Simulation summary

When the gas-phase oxidative addition Cu(hfac) + SiH4 → CuH(SiH3)(hfac) (hfac: hexafluoroacetylacetonate) is calculated with ωB97X-D3(BJ) (remark: a species has a lower, rearranged form; a species is a high-lying triplet, not what would really form), the ΔS of reaction at 1 bar and 298 K is -105.8 J/(mol K) and the ΣZPE(products) − ΣZPE(reactants) is -2.4 kJ/mol.
When the gas-phase insertion Al(CH3)2Cl + SiF2 → Al(SiF2CH3)(CH3)Cl is calculated with ωB97X-D3(BJ), the ΔS of reaction at 1 bar and 298 K is -157.2 J/(mol K) and the ΣZPE(products) − ΣZPE(reactants) is 9.6 kJ/mol.
We ran ωB97X-D3(BJ) on the addition RuO4(g) + H2(g) → RuH(O)3(OH)(g) (remark: a species has a lower, rearranged form) and found that its ΔS of reaction at 1 bar and 298 K is -98.0 J/(mol K) and its ΣZPE(products) − ΣZPE(reactants) is 23.7 kJ/mol.
We ran ωB97X-D3(BJ) on the insertion reaction HfCl4 + SiCl2 → Hf(SiCl3)Cl3 in the gas phase (remark: the bond is only partly broken in the product) and found that its ΔS of reaction at 1 bar and 298 K is -157.0 J/(mol K) and its ΣZPE(products) − ΣZPE(reactants) is 5.1 kJ/mol.
When the gas-phase reaction Al(CH3CH(CH3)O)(CH3)2 + B(OH)(OSiH3)2 → Al(OB(OSiH3)2)(CH3)2 + CH3CH(CH3)OH (second reactant: a molecular model of boron's hydroxyl; surface modeled: silica) is calculated with ωB97X-D3(BJ) (remark: the pair has a much lower bound form, so the molecule may stay on the site instead; the new group bends back onto the metal, which a surface may not allow), the ΔS of reaction at 1 bar and 298 K is -18.1 J/(mol K) and the ΣZPE(products) − ΣZPE(reactants) is 1.2 kJ/mol.
We ran ωB97X-D3(BJ) on the gas-phase addition WOCl4 + CH3OH → W(CH3O)(OH)Cl4 and found that its ΔS of reaction at 1 bar and 298 K is -149.3 J/(mol K) and its ΣZPE(products) − ΣZPE(reactants) is 3.3 kJ/mol.
When the gas-phase reaction Si(CH3)2(N(CH3)2)2 + cyclo[OSiH2OSiH2] → Si(CH3)2(N(CH3)2)(OSiH2OSiH2N(CH3)2) (second reactant: a molecular model of a siloxane ring of two Si; surface modeled: silica) is calculated with ωB97X-D3(BJ), the ΔS of reaction at 1 bar and 298 K is -156.6 J/(mol K) and the ΣZPE(products) − ΣZPE(reactants) is 6.8 kJ/mol.
We ran ωB97X-D3(BJ) on the gas-phase insertion BBr3 + SiCl2 → BBr2SiBrCl2 and found that its ΔS of reaction at 1 bar and 298 K is -154.5 J/(mol K) and its ΣZPE(products) − ΣZPE(reactants) is 6.3 kJ/mol.
When the gas-phase oxidative addition Ru(PhEt) + CH3CH2I → Ru(C2H5)(PhEt)I (PhEt: ethylbenzene) is calculated with ωB97X-D3(BJ) (ωB97X-V for some structures), the ΔS of reaction at 1 bar and 298 K is -208.2 J/(mol K) and the ΣZPE(products) − ΣZPE(reactants) is 8.3 kJ/mol.
We ran ωB97X-D3(BJ) on the bimolecular gas-phase exchange Pt(CH3)2(CO)2 + BH3 → PtH(CH3)(CO)2 + BH2CH3 and found that its ΔS of reaction at 1 bar and 298 K is 26.2 J/(mol K) and its ΣZPE(products) − ΣZPE(reactants) is 1.8 kJ/mol.
We ran ωB97X-D3(BJ) on the bimolecular gas-phase exchange Ta(CH3)3Cl2 + Al(CH3)3 → Ta(CH3)4Cl + Al(CH3)2Cl and found that its ΔS of reaction at 1 bar and 298 K is 20.7 J/(mol K) and its ΣZPE(products) − ΣZPE(reactants) is -0.6 kJ/mol.
When the gas-phase reaction MoH2Cp2 + Si(OH)4 → MoH2(OSi(OH)3)Cp + CpH (second reactant: a molecular model of a silanol, in a model with no Si-H; surface modeled: silica) is calculated with ωB97X-D3(BJ), the ΔS of reaction at 1 bar and 298 K is 34.8 J/(mol K) and the ΣZPE(products) − ΣZPE(reactants) is -5.7 kJ/mol.
When the homogeneous gas-phase silylation step Al(CH3)2Cl + Si2H6 → Al(SiH3)(CH3)Cl + SiH3CH3 is calculated with ωB97X-D3(BJ), the ΔS of reaction at 1 bar and 298 K is 6.1 J/(mol K) and the ΣZPE(products) − ΣZPE(reactants) is 3.2 kJ/mol.
When the gas-phase abstraction Rh(cod)Cp + H → Rh(cyclo[CH2CH2CHCHCH2CHCHCH])Cp + H2 (cod: 1,5-cyclooctadiene) is calculated with ωB97X-D3(BJ), the ΔS of reaction at 1 bar and 298 K is 26.9 J/(mol K) and the ΣZPE(products) − ΣZPE(reactants) is -11.1 kJ/mol.
When the gas-phase oxidative addition Rh(C2H4)2(acac) + H2O → RhH(C2H4)2(acac)(OH) (acac: acetylacetonate) is calculated with ωB97X-D3(BJ), the ΔS of reaction at 1 bar and 298 K is -126.6 J/(mol K) and the ΣZPE(products) − ΣZPE(reactants) is 2.1 kJ/mol.
We ran ωB97X-D3(BJ) on the gas-phase ligand exchange SiH2I2 + SiH2Cl2 → SiH2ClI + SiH2ClI and found that its ΔS of reaction at 1 bar and 298 K is 13.1 J/(mol K) and its ΣZPE(products) − ΣZPE(reactants) is 0.0 kJ/mol.